First-principles data

trigonal SrRhSbO6 [P312] / r2SCAN meta-GGA / formation energy from the elements: -1.67 eV/atom